Formula  Symmetry  Case  Method  Remark  Result
BaGdAuS3  Cmcm  197Au Mössbauer spectrum  r²SCAN  -  quadrupole splitting (Au) -1.55 mm/s; field gradient Vzz (Au) -13.5 ×10²¹ V/m²; field gradient's asymmetry (Au) 0.74
Sc5FeZn4 intermetallic  P4/mmm, No. 123  -  r2SCAN + spin-orbit coupling  -  magnetic anisotropy constant -0.076 MJ/m³; magnetic anisotropy energy -0.086 meV per magnetic atom
Y2IrPt3Si4  P-4m2  -  r²SCAN  -  field gradient Vzz (Ir) -17.5 ×10²¹ V/m²; field gradient's asymmetry (Ir) 0.00; quadrupole coupling size (Ir) 346 MHz; highest NQR line (Ir) 173 MHz
film of InGaAs2(001) (P-4m2) [zincblende (100)] on ZnGeAs2(100) (I-42d), fit 3  -  -  r2SCAN+rVV10 with HSE06 band edges  not checked against measurements  valence offset (film less substrate) -0.03 eV; conduction offset (film less substrate) -0.49 eV
Zr5Pb3 on AlGaN2(000-1)  -  -  r2SCAN with HSE06 band edges  this method failed its lab check  electron barrier 2.06 eV; hole barrier 2.12 eV
Ta5W4  I4/mmm  -  r²SCAN  -  lowest plasmon 21.70 eV; width of hyperbolic range 0.00 eV
sodium iridium oxide (Na6IrO6)  R-3, No. 148  -  r²SCAN  -  field gradient Vzz (Ir) 0.026 ×10²¹ V/m²; field gradient's asymmetry (Ir) 0.00
Ca2Au2Hg3  Cmmm  -  r²SCAN  -  field gradient Vzz (Au) 26.4 ×10²¹ V/m²; field gradient's asymmetry (Au) 0.36
lanthanum nickel iridium germanide (LaNiIrGe2)  I-4m2, No. 119  -  r2SCAN + spin-orbit coupling  -  orbital moments (spins along c, La) 0.013 μB; orbital moments (spins along c, Ni) 0.025 μB; orbital moments (spins along c, Ir) 0.046 μB; orbital moments (spins along c, Ge) 0.003 μB; orbital moments (spins along a, La) 0.001 μB; orbital moments (spins along a, Ni) 0.007 μB
alpha-Ga4GeO8  -  interstitial O  r2SCAN with HSE06 band edges  -  transition level above valence band (+2/+1) 0.45 eV
CuAuZn intermetallic  I4mm, No. 107  -  r²SCAN  -  quadrupole coupling size (Au) 129 MHz; highest NQR line (Au) 64.5 MHz
ordered Sn0.5Ge0.5O2  I4_1md, No. 109  Cl dopant on an O site, site 8b at 0 0.19 0.73, in the growth that favours it most  r2SCAN with HSE06 band edges  further charges may be stable  formation energy with Fermi level at valence band top (charge +1) -0.21 eV
NiAl(110) on MoB2(01−12)  -  -  r2SCAN+rVV10  -  contact angle 57 degrees
Bi2Ge2S5  P-3m1, No. 164  -  HSE06 + spin-orbit coupling  -  undoped Seebeck coefficient (300 K) 40 μV/K; undoped Seebeck coefficient (900 K) 43 μV/K
Cs2PdH4  P42/mnm  holes  HSE06 + spin-orbit coupling  The holes are so heavy that they may hop rather than move in bands, which the calculation assumes  Seebeck coefficient at 300 K (doping 1e+18 per cm³) 809 μV/K; Seebeck coefficient at 300 K (doping 1e+19 per cm³) 610 μV/K; Seebeck coefficient at 300 K (doping 1e+20 per cm³) 412 μV/K; Seebeck coefficient at 300 K (doping 1e+21 per cm³) 214 μV/K
SrPtTeO6  P312  -  r²SCAN  -  hole polaron mass 17 m_e